First-principles data

r²SCAN gives FeCo10Ni [Pmm2, no. 25] a magnetization M of 1.73 Bohr magnetons per atom.
r²SCAN+rVV10 gives the (100) surface of NiBi [Cmcm] (5.5 Å film) a surface energy of 1.01 J/m^2.
SevenNet-0 (machine-learned potential) gives Sc6Co3As2P [C2, no. 5] a V/N of 17.3 Å3/atom.
r²SCAN+D4 predicts that a sheet of AlPS4 [C2/m] (1 layer) (remark: doubtful: it includes the strain energy of another functional's geometry) has a ΔEf of -0.70 eV/atom.
optPBE-vdW predicts that a (0 0 1)-oriented surface of TlI3 [Pnma, no. 62] (4.8 Å thick) has a calculated band gap of 1.99 eV.
r²SCAN+rVV10 gives Ru substituting for Ir (site 2 of 3) in Sc3Ir2Ni [P-3m1] (1 in 12) a density of states within about 0.4 eV of the Fermi energy of 0.449 states/eV per atom.
r²SCAN gives the point defect Br_Se (next to 3 Cr and 1 In) in InCr4CoSe8 [I-4m2, no. 119] (1 out of 16) a density of states within about 0.4 eV of the Fermi energy of 0.286 states/eV per atom, a spin polarization near EF of 86.84 %, a cell spin magnetic moment of 20.74 Bohr magnetons and a maximum site-projected spin moment of 3.331 Bohr magnetons.
HSE06 predicts that the point defect B_i⁰ in Zr4NbCN4 [R-3m, no. 166] (supercell size: 30 atoms, reference: pure elements) (remark: doubtful: it includes the strain energy of another functional's geometry) has a defect formation enthalpy ΔHf of 4.01 eV.
r²SCAN predicts that Au32Al15Ge [I4/mmm, no. 139] has a density of states within about 0.4 eV of the Fermi energy of 0.232 states/eV per atom.
r²SCAN predicts that a (11-20)-oriented surface of RuPt [P-6m2, no. 187] (6.9 Å thick) has a workfunction of 5.01 eV.
PBEsol+DMFT predicts that ScMo2Al3In [Fmm2] has a maximum long-time d-shell magnetic moment in the paramagnetic phase of 0.142 Bohr magnetons, a largest instantaneous d-shell magnetic moment of 1.754 Bohr magnetons and a quasiparticle mass enhancement of 1.105.
SG4 gives Sr2SnS3 [C2/c] (remark: doubtful: it includes the strain energy of another functional's geometry) a ΔEf of -1.52 eV/atom.